Computed values

[PBE+D3(BJ)] Sb2SeTe2 (R3m), sheet, 3 layers: mean distance to the nearest neighbour = 2.953 Å, height between the outermost atoms = 26.74 Å, mean spacing of the layers = 9.749 Å
[r2SCAN meta-GGA] C40 CrSi2 (P6222), (0001)-oriented surface, 10.5-Å-thick slab: mean distance to the nearest neighbour = 2.396 Å, distance between the film's outermost nuclei = 8.510 Å, shortest distance between two atoms = 2.332 Å
[DFT (PBE)] hexagonal GeSb2Te4, (10-11)-oriented surface, 7.5-Å-thick slab: mean distance to the nearest neighbour = 2.837 Å, distance between the film's outermost nuclei = 8.128 Å, shortest distance between two atoms = 2.741 Å
[rev-vdW-DF2] orthorhombic Sb2Se3 (Pnma), two-dimensional structure, 2L: mean distance to the nearest neighbour = 2.686 Å, height between the outermost atoms = 11.34 Å, mean spacing of the layers = 6.050 Å
[DFT (PBE)] InAlN2 (Pna21), (100)-oriented surface, 5.8-Å-thick slab: mean distance to the nearest neighbour = 1.879 Å, distance between the film's outermost nuclei = 3.904 Å, shortest distance between two atoms = 1.779 Å
[DFT (PBE)] TlIn2I3, sheet: mean distance to the nearest neighbour = 3.266 Å, height between the outermost atoms = 3.438 Å, lattice constant a = 7.027 Å, lattice constant b = 21.05 Å, mean distance from In to its 5 nearest neighbours = 3.457 Å, mean distance from Tl to its 5 nearest neighbours = 3.482 Å
[DFT-LDA] MgAg2 (Immm), (001)-oriented surface, 17.7-Å-thick slab: mean distance to the nearest neighbour = 2.792 Å, distance between the film's outermost nuclei = 15.80 Å, shortest distance between two atoms = 2.763 Å
[DFT (PBEsol)] HfSn2 (P6222), (0001)-oriented surface, 10.1-Å-thick slab: mean distance to the nearest neighbour = 2.929 Å, distance between the film's outermost nuclei = 7.830 Å, shortest distance between two atoms = 2.868 Å
[DFT (PBEsol)] FeSbS (P21/c), (010)-oriented surface, 8.8-Å-thick slab (remark: doubtful): mean distance to the nearest neighbour = 2.256 Å, distance between the film's outermost nuclei = 7.643 Å, shortest distance between two atoms = 2.111 Å
[DFT (PBE)] MnFeSe2 (P-3m1), (11-20)-oriented surface, 5.7-Å-thick slab: mean distance to the nearest neighbour = 2.401 Å, distance between the film's outermost nuclei = 4.096 Å, shortest distance between two atoms = 2.316 Å
[PBE+D3(BJ)] NbWSn2S8 (Cm), two-dimensional structure, 2L: mean distance to the nearest neighbour = 2.450 Å, height between the outermost atoms = 9.091 Å, mean spacing of the layers = 5.783 Å
[DFT (PBE)] CdZn2Se3 (Imm2), (010)-oriented surface, 6.2-Å-thick slab: mean distance to the nearest neighbour = 2.475 Å, distance between the film's outermost nuclei = 4.660 Å, shortest distance between two atoms = 2.430 Å
[DFT (PBE)] WTiO4 (I-4m2), (100)-oriented surface, 3.9-Å-thick slab: mean distance to the nearest neighbour = 1.868 Å, distance between the film's outermost nuclei = 2.873 Å, shortest distance between two atoms = 1.792 Å
[r2SCAN meta-GGA] GeSiO4 (P2/c), (001) surface, 4.7 Å film: mean distance to the nearest neighbour = 1.633 Å, distance between the film's outermost nuclei = 3.931 Å, shortest distance between two atoms = 1.602 Å
[DFT (PBEsol)] VW2, (001) film, about 13 Å thick ({110} on the underlying cubic axes), with Cr for the outermost W: mean distance to the nearest neighbour = 2.439 Å, height between the outermost atoms = 10.05 Å, distance from a replaced site to the nearest atom of the rest of the film = 2.322 Å
[DFT (PBEsol)] Co2NiSi6 (P-3m1), (11-20) surface, 5.6 Å film: mean distance to the nearest neighbour = 2.281 Å, distance between the film's outermost nuclei = 3.835 Å, shortest distance between two atoms = 2.264 Å
[DFT (PBE)] tetragonal WSi2 (I4/mmm), (001)-oriented surface, 15.7-Å-thick slab: mean distance to the nearest neighbour = 2.588 Å, distance between the film's outermost nuclei = 14.32 Å, shortest distance between two atoms = 2.556 Å
[DFT (PBEsol)] YSc2N3, (110) film, about 9 Å thick ({100} on the underlying cubic axes), with In for the outermost Y: mean distance to the nearest neighbour = 2.215 Å, height between the outermost atoms = 7.007 Å, distance from a replaced site to the nearest atom of the rest of the film = 2.309 Å
[DFT (PBEsol)] Ni2GaSb (Pmn21), (100)-oriented surface, 5.5-Å-thick slab: mean distance to the nearest neighbour = 2.398 Å, distance between the film's outermost nuclei = 4.071 Å, shortest distance between two atoms = 2.352 Å
[DFT (PBEsol)] PbSnSeTe (R3m), (11-20)-oriented surface, 8.7-Å-thick slab: mean distance to the nearest neighbour = 2.843 Å, distance between the film's outermost nuclei = 6.766 Å, shortest distance between two atoms = 2.755 Å
[DFT (PBEsol)] RuWO5 (Amm2), (010)-oriented surface, 7.8-Å-thick slab: mean distance to the nearest neighbour = 1.858 Å, distance between the film's outermost nuclei = 6.639 Å, shortest distance between two atoms = 1.787 Å
[DFT (PBEsol)] BiAs, slab cut parallel to the (100) plane, approximately 11 Å thick, with P on the outermost As sites: mean distance to the nearest neighbour = 2.664 Å, height between the outermost atoms = 8.885 Å, distance from a replaced site to the nearest atom of the rest of the film = 2.532 Å
[DFT (PBE)] ScTaPd2Sn2 (R3m), (11-20) surface, 4.5 Å film: mean distance to the nearest neighbour = 2.629 Å, distance between the film's outermost nuclei = 2.566 Å, shortest distance between two atoms = 2.551 Å
[DFT (PBEsol)] SnBi, (001) film, about 10 Å thick, with Zn for the outermost Sn: mean distance to the nearest neighbour = 2.996 Å, height between the outermost atoms = 6.579 Å, distance from a replaced site to the nearest atom of the rest of the film = 2.768 Å
[DFT (PBEsol)] VPtNi (C2/c), (001)-oriented surface, 4.3-Å-thick slab: mean distance to the nearest neighbour = 2.431 Å, distance between the film's outermost nuclei = 2.144 Å, shortest distance between two atoms = 2.409 Å
[DFT (PBE)] MoOS (F-43m), (110)-oriented surface, 7.8-Å-thick slab: mean distance to the nearest neighbour = 2.070 Å, distance between the film's outermost nuclei = 7.740 Å, shortest distance between two atoms = 1.868 Å
[DFT (PBEsol)] PtAu (P-6m2), (11-20) surface, 5.6 Å film: mean distance to the nearest neighbour = 2.609 Å, distance between the film's outermost nuclei = 4.097 Å, shortest distance between two atoms = 2.538 Å
[PBE+D3(BJ)] ScSbSeTe2 (R3m), two-dimensional structure, 3L: mean distance to the nearest neighbour = 2.873 Å, height between the outermost atoms = 26.59 Å, mean spacing of the layers = 9.829 Å
[DFT (PBEsol)] NiSi (Pmmn), (100)-oriented surface, 5.9-Å-thick slab: mean distance to the nearest neighbour = 2.293 Å, distance between the film's outermost nuclei = 4.356 Å, shortest distance between two atoms = 2.252 Å
[DFT (PBEsol)] Fe5Co2Ni3 (P2/m), (110)-oriented surface, 8.5-Å-thick slab: mean distance to the nearest neighbour = 2.388 Å, distance between the film's outermost nuclei = 7.897 Å, shortest distance between two atoms = 2.333 Å
[DFT (PBEsol)] TaWMo (Fmm2), (010)-oriented surface, 6.8-Å-thick slab: mean distance to the nearest neighbour = 2.708 Å, distance between the film's outermost nuclei = 4.636 Å, shortest distance between two atoms = 2.677 Å
[DFT (PBE)] Ru3Rh (Cmcm), (001)-oriented surface, 8.6-Å-thick slab: mean distance to the nearest neighbour = 2.595 Å, distance between the film's outermost nuclei = 6.459 Å, shortest distance between two atoms = 2.574 Å